1. Ti2GaC MAX phase, F atom occupying a C lattice site, 1 in every 8 substituted: HSE06 hybrid DFT (remark: doubtful) substitutional energy -0.5 eV